{"formula": "HfZn22", "sg": "Fd-3m, No. 227", "xc": "rev-vdW-DF2", "minimum Hf-Zn distance [angstrom]": 2.993, "d_min(Zn-Zn) [angstrom]": 2.491}
{"formula": "beta-trisilicon tetranitride", "sg": "P63/m, No. 176", "case": "Sn at the Si position, charge state -1, total spin 1/2, point group approx. Cs", "xc": "PBEsol on HSE06 geometries", "remark": "this charge is never the stable one", "net spin magnetization summed over all N sites [electrons]": 0.55, "net spin magnetization summed over all Si sites [electrons]": 0.08, "net spin magnetization summed over all Sn sites [electrons]": 0.37}
{"formula": "cluster of 4 Rh atoms on the bare RuO2(110) surface", "case": "lowest-energy structure found, unreacted with the surface", "xc": "r2SCAN+rVV10", "remark": "this method missed its lab check; the slab's magnetism may be an artefact; its magnetic state differs between methods", "energy released per atom when isolated adatoms aggregate into the cluster (positive if exothermic) [eV]": 1.04, "binding energy of one atom to the rest of the adsorbed cluster, relative to an isolated adatom (positive if bound) [eV]": 1.63, "excess energy per atom relative to the bulk metal [eV]": 1.50, "average binding energy per atom of the supported cluster, free-atom reference (positive = bound) [eV]": 4.29, "energy required to break up into separate 2- and 2-atom clusters on the surface [eV]": 2.31}
{"formula": "θ-CuAl2 symmetric tilt grain boundary (101)[010] with substitutional Ru on Cu sites", "case": "4.34 solutes per nm² of boundary", "xc": "PBEsol + Landauer transport", "remark": "the same calculation in r2SCAN missed its lab check on pure metals' clean boundaries; a lower structure of the clean boundary exists; may not be converged", "increase in resistance-area product over the clean boundary [fΩ m²]": 0.704, "area-normalized resistance [fΩ m²]": 1.34, "average electron reflection coefficient [%]": 57.5, "area-normalised Landauer conductance, G/A [×10¹⁵ S/m²]": 0.4290}
{"formula": "a-SiN:H ([H] = 20 at.%, cell composition Si44N62H26)", "case": "one Kr atom, site of lowest insertion energy in one supercell, nearest atom of the unperturbed glass 3.13 Å from its center, tightest contact Kr–H 3.13 Å, thermal motion neglected", "xc": "r2SCAN+rVV10", "remark": "the glass is a bond-switching model", "harmonic vibrational frequency of the guest's highest mode with the glass atoms frozen [cm-1]": 50, "guest harm. vib. freq. (2nd highest, glass fixed) [cm-1]": 30}
{"formula": "antipolar o-HfO2 (100) film (Pbca, freestanding, 6 cation layers thick)", "case": "orientation referred to a 10.0 Å × 5.2 Å × 5.0 Å cell, in-plane strain εxx = εyy = +1.5%, uncovered faces", "xc": "r2SCAN+rVV10", "remark": "not checked against measurements; it may have no barrier to the lower form; only metastable", "γ_surf (mean of both faces, relative to the equally strained crystal) [J/m^2]": 2.3, "energy above the unstrained bulk P21/c phase [meV per cation]": 684.0, "ΔE above the lowest-energy configuration found for the same film [meV per cation]": 32, "absolute difference in E_vac between the top and bottom surfaces [eV]": 0.00}
{"formula": "4H-SiC (P63mc) with Ge on 2.78% of the Si sites (1.3×10²¹ cm⁻³)", "case": "periodic array of neutral dopants, site beside 4 C (hexagonal), at the undoped r2SCAN lattice, site symmetry 3m, no spin-orbit coupling", "xc": "TASK on r2SCAN geometries", "remark": "not checked against measurements; another form is close in energy, and other methods may prefer it", "VBM shift upon doping, with host-core alignment [eV]": 0.012, "spectral weight retained by the valence band edge [%]": 99, "projection of the VBM state onto Ge [%]": 1.2, "doping-induced conduction band edge shift (aligned at the host cores) [eV]": 0.025, "spectral weight retained by the conduction band edge [%]": 99, "atom-projected weight of Ge at the conduction band edge EC [%]": 1.7}
{"formula": "IrAl", "sg": "Pm-3m, No. 221", "case": "complex of one Ir atom on an Al site and one Al vacancy", "xc": "DFT (PBEsol)", "remark": "the same calculation in r2SCAN missed its lab check on diffusion in compounds; pairs of vacancies form at almost no cost in this crystal", "effective defect formation energy in the stoichiometric compound at 300 °C [eV]": 2.98}
{"formula": "Ru(0001) with a quarter monolayer of atomic oxygen adsorbed at hcp hollows in a (2×2) arrangement", "case": "surface Ru atom (bonded to 9 Ru, and to Si of the adsorbate; 1.2 Å below the adsorbate-free surface's top heavy atom) beside intact adsorbed SiCl2, adsorption density 0.99 nm⁻²", "xc": "r2SCAN+rVV10", "remark": "a bond of the surface opens", "shortest Ru–Ru bond [angstrom]": 2.55, "largest bonded Ru–Ru distance [angstrom]": 2.84, "Ru(surface)-Si(adsorbate) bond distance [angstrom]": 2.32}
{"formula": "platinum monosilicide", "sg": "Pnma, No. 62", "case": "Si on the Pt site", "xc": "DFT (PBEsol)", "remark": "the crystal distorts easily, so it may depend on the cell", "relaxation volume in a 192-site supercell [Å3]": 3.2, "separation between the defect atom and its nearest Si neighbour [angstrom]": 2.36, "Δr(Si), displacement of the defect atom from the site centre [angstrom]": 0.24, "net atomic charge of the Si defect atom from Bader analysis [e]": 0.31}
{"formula": "wurtzite CoO(0001) with 5.7 bridging OH per nm² (a model of cobalt's native oxide)", "case": "acetylacetone (enol) adsorbed, 1.40 nm² cell", "xc": "r2SCAN+rVV10", "d(O_ads–Co_surf), shortest [angstrom]": 2.12, "d(H_ads–O_surf), shortest [angstrom]": 2.00, "Bader net charge of the adsorbate [e]": -0.03}
{"formula": "reduced-density amorphous InGaZnO4 (ρ = 5.53 g cm⁻³)", "case": "In atom (with a share of the trapped electrons; neighbours O at 2.10, 2.15, 2.18, 2.47 and 2.50 Å; nearest metal Zn at 2.94 Å; 4.96 Å from the defect) at interstitial H (charge -1; as a hydroxyl; nearest metals Zn at 2.5 Å, Ga at 2.6 Å, In at 2.7 Å, Zn at 2.8 Å and Ga at 3.0 Å)", "xc": "LAK on r2SCAN geometries", "remark": "such values missed their lab check, which had only other elements; a learned potential made the glass; the structure isn't a minimum in HSE06; metals trap two of the electrons, and in HSE06 such forms are almost never as stable as charge +1; includes a lasting rearrangement of the glass", "indium-115 quadrupolar coupling C_Q [MHz]": -182, "η (EFG)": 0.82}